DFT (LDA) gives the tetragonal C2Ge3Si3Sn2(100) surface (I-4m2) (t_film = 7.5 Å) (remark: doubtful: the cells may differ in a second way, such as a distortion that only some of them made, so their differences needn't come from the stated change) a surface formation energy of 1.2 J/m2.
DFT-r2SCAN predicts that the orthorhombic MoO8VW2(010) surface (Cmmm) (t_film = 6.8 Å) (remark: doubtful) has a surface formation energy of 1.1 J/m2.
DFT-HSE06 predicts that the hexagonal Ga2Ir(10-10) surface (P-62m) (t_film = 18.4 Å) (remark: doubtful: it includes the strain energy of another functional's geometry) has a surface formation energy of 1.5 J/m2.
DFT-PBEsol gives the monoclinic Cu2RhSe4(001) surface (P2/m) (t_film = 5.7 Å) a surface formation energy of 0.6 J/m2.